Computed values

## isolated Pt adatom on 2 ML of pseudomorphic Pt on Ru(0001)
transition-state theory on PBEsol with r2SCAN+rVV10's prefactor results
remark: not checked against measurements; the added element's arrangement is assumed
surface-diffusion hop rate per path, lowest-barrier direction, 25 °C: 8.8e+07 s⁻¹
surface-diffusion hop rate per path, lowest-barrier direction, 100 °C: 6.5e+08 s⁻¹
surface-diffusion hop rate per path, lowest-barrier direction, 250 °C: 6.4e+09 s⁻¹
surface-diffusion hop rate per path, lowest-barrier direction, 400 °C: 2.3e+10 s⁻¹

## single Ru adatom on Ta(110) with both in-plane lattice constants reduced by 3%
transition-state theory on PBEsol with r2SCAN+rVV10's prefactor results
remark: not checked against measurements
surface-diffusion hop rate per path, lowest-barrier direction, 25 °C: 68 s⁻¹
surface-diffusion hop rate per path, lowest-barrier direction, 100 °C: 8400 s⁻¹
surface-diffusion hop rate per path, lowest-barrier direction, 250 °C: 2e+06 s⁻¹
surface-diffusion hop rate per path, lowest-barrier direction, 400 °C: 4.3e+07 s⁻¹

## a single Al adatom on Cu(100)
transition-state theory on RPBE with r2SCAN+rVV10's prefactor results
remark: the same calculation in r2SCAN+rVV10 missed its lab check on barriers
surface-diffusion hop rate per path, lowest-barrier direction, 25 °C: 50000 s⁻¹
surface-diffusion hop rate per path, lowest-barrier direction, 100 °C: 2.1e+06 s⁻¹
surface-diffusion hop rate per path, lowest-barrier direction, 250 °C: 1.5e+08 s⁻¹
surface-diffusion hop rate per path, lowest-barrier direction, 400 °C: 1.6e+09 s⁻¹

## H monomer on Ir(111)
transition-state theory on r2SCAN+rVV10 results
remark: this method missed its lab check on barriers; a lower route may have been missed
surface-diffusion hop rate per path, lowest-barrier direction, 25 °C: 6.5e+10 s⁻¹
surface-diffusion hop rate per path, lowest-barrier direction, 100 °C: 2e+11 s⁻¹
surface-diffusion hop rate per path, lowest-barrier direction, 250 °C: 7.5e+11 s⁻¹
surface-diffusion hop rate per path, lowest-barrier direction, 400 °C: 1.6e+12 s⁻¹

## single Ru adatom on Mo(110) with both in-plane lattice constants reduced by 1.5%
transition-state theory on RPBE with r2SCAN+rVV10's prefactor results
remark: not checked against measurements
surface-diffusion hop rate per path, lowest-barrier direction, 25 °C: 3.2 s⁻¹
surface-diffusion hop rate per path, lowest-barrier direction, 100 °C: 750 s⁻¹
surface-diffusion hop rate per path, lowest-barrier direction, 250 °C: 390000 s⁻¹
surface-diffusion hop rate per path, lowest-barrier direction, 400 °C: 1.2e+07 s⁻¹

## single Mo adatom on the W(110) surface alloy with 25 at.% Mn in the outermost layer
transition-state theory on RPBE with PBEsol's prefactor results
remark: not checked against measurements; the added element's arrangement is assumed
surface-diffusion hop rate per path, lowest-barrier direction, 25 °C: 2e-05 s⁻¹
surface-diffusion hop rate per path, lowest-barrier direction, 100 °C: 0.055 s⁻¹
surface-diffusion hop rate per path, lowest-barrier direction, 250 °C: 440 s⁻¹
surface-diffusion hop rate per path, lowest-barrier direction, 400 °C: 65000 s⁻¹

## O_1/α-Al2O3(0001) (adatom on the bare support)
transition-state theory on rev-vdW-DF2 with r2SCAN+rVV10's prefactor results
remark: the same calculation in r2SCAN+rVV10 missed its lab check on barriers
surface-diffusion hop rate per path, lowest-barrier direction, 25 °C: 4.3e-10 s⁻¹
surface-diffusion hop rate per path, lowest-barrier direction, 100 °C: 1.4e-05 s⁻¹
surface-diffusion hop rate per path, lowest-barrier direction, 250 °C: 1.9 s⁻¹
surface-diffusion hop rate per path, lowest-barrier direction, 400 °C: 1400 s⁻¹

## single Mo atom adsorbed on the Co(0001) surface at a biaxial tensile strain of 1.5%
transition-state theory on RPBE results
remark: not checked against measurements; functionals disagree on its spin
surface-diffusion hop rate per path, lowest-barrier direction, 25 °C: 1.4e+07 s⁻¹
surface-diffusion hop rate per path, lowest-barrier direction, 100 °C: 1.7e+08 s⁻¹
surface-diffusion hop rate per path, lowest-barrier direction, 250 °C: 2.8e+09 s⁻¹
surface-diffusion hop rate per path, lowest-barrier direction, 400 °C: 1.4e+10 s⁻¹

## a single Cl adatom on bare TiN(111), ending in Ti
transition-state theory on RPBE with rev-vdW-DF2's prefactor results
remark: the same calculation in r2SCAN+rVV10 missed its lab check on barriers; the program warned about an electronic state; the slab's magnetism may be an artefact
surface-diffusion hop rate per path, lowest-barrier direction, 25 °C: 2e+08 s⁻¹
surface-diffusion hop rate per path, lowest-barrier direction, 100 °C: 1.4e+09 s⁻¹
surface-diffusion hop rate per path, lowest-barrier direction, 250 °C: 1.3e+10 s⁻¹
surface-diffusion hop rate per path, lowest-barrier direction, 400 °C: 4.6e+10 s⁻¹

## single Ru adatom on Rh(111) with both in-plane lattice constants reduced by 3%
transition-state theory on RPBE with PBEsol's prefactor results
remark: not checked against measurements
surface-diffusion hop rate per path, lowest-barrier direction, 25 °C: 1.7e+10 s⁻¹
surface-diffusion hop rate per path, lowest-barrier direction, 100 °C: 4.6e+10 s⁻¹

## a single Cr adatom on Si(111), with one H on each top Si atom
transition-state theory on HSE06//r2SCAN+rVV10 with r2SCAN+rVV10's prefactor results
remark: the same calculation in r2SCAN+rVV10 missed its lab check on barriers; the program warned about an electronic state; may depend on the cell and k-mesh
surface-diffusion hop rate per path, lowest-barrier direction, 25 °C: 2.8e+10 s⁻¹
surface-diffusion hop rate per path, lowest-barrier direction, 100 °C: 6.6e+10 s⁻¹

## single Cu adatom on monolayer MoS2
transition-state theory on rev-vdW-DF2 with r2SCAN+rVV10's prefactor results
remark: the same calculation in r2SCAN+rVV10 missed its lab check on barriers
surface-diffusion hop rate per path, lowest-barrier direction, 25 °C: 8e+08 s⁻¹
surface-diffusion hop rate per path, lowest-barrier direction, 100 °C: 4.5e+09 s⁻¹
surface-diffusion hop rate per path, lowest-barrier direction, 250 °C: 3.2e+10 s⁻¹
surface-diffusion hop rate per path, lowest-barrier direction, 400 °C: 9.7e+10 s⁻¹